Simulation summary

- Nb2InC (space group R3m): r²SCAN principal EFG component Vzz at the In site -20.5 ×10²¹ V/m², EFG asymmetry parameter η at the In site 0.00, In quadrupolar coupling constant CQ (absolute value) 383 MHz, highest NQR transition frequency for In 63.9 MHz, principal EFG component Vzz at the C site 0.16 ×10²¹ V/m², EFG asymmetry parameter η at the C site 0.00
- NiCoSrAs2 (space group No. 119): r²SCAN principal EFG component Vzz at the Sr site -1.23 ×10²¹ V/m², EFG asymmetry parameter η at the Sr site 0.00, Sr quadrupolar coupling constant CQ (absolute value) 9.06 MHz, highest NQR transition frequency for Sr 1.51 MHz, principal EFG component Vzz at the Co site -3.00 ×10²¹ V/m², EFG asymmetry parameter η at the Co site 0.00
- NiFe2B2 (space group No. 127): r²SCAN principal EFG component Vzz at the Fe site 0.18 ×10²¹ V/m², EFG asymmetry parameter η at the Fe site 0.96, principal EFG component Vzz at the Ni site -2.62 ×10²¹ V/m², EFG asymmetry parameter η at the Ni site 0.00, Ni quadrupolar coupling constant CQ (absolute value) 10.3 MHz, highest NQR transition frequency for Ni 5.13 MHz
- AuCo5S8 (space group No. 216): r²SCAN principal EFG component Vzz at the Au site 0.00 ×10²¹ V/m²
- Y8GeSe3S3 (space group No. 166): r²SCAN principal EFG component Vzz at the S site -1.13 ×10²¹ V/m², EFG asymmetry parameter η at the S site 0.49, S quadrupolar coupling constant CQ (absolute value) 1.90 MHz, highest NQR transition frequency for S 0.990 MHz
- Ba2Pd3ZnSb4 (space group P-4m2): r2SCAN+rVV10 principal EFG component Vzz at the Ba site -3.32 ×10²¹ V/m², EFG asymmetry parameter η at the Ba site 0.87, Ba quadrupolar coupling constant CQ (absolute value) 18.9 MHz, highest NQR transition frequency for Ba 10.6 MHz, principal EFG component Vzz at the Zn site -0.96 ×10²¹ V/m², EFG asymmetry parameter η at the Zn site 0.00
- MoWSc2C3 (space group No. 8): r²SCAN principal EFG component Vzz at the W site -42.3 ×10²¹ V/m², EFG asymmetry parameter η at the W site 0.44, principal EFG component Vzz at the Mo site -16.3 ×10²¹ V/m², EFG asymmetry parameter η at the Mo site 0.53, Mo quadrupolar coupling constant CQ (absolute value) 8.67 MHz, highest NQR transition frequency for Mo 2.48 MHz
- GaAgCa (space group No. 62): r²SCAN principal EFG component Vzz at the Ga site 5.54 ×10²¹ V/m², EFG asymmetry parameter η at the Ga site 0.07, Ga quadrupolar coupling constant CQ (absolute value) 22.9 MHz, highest NQR transition frequency for Ga 11.5 MHz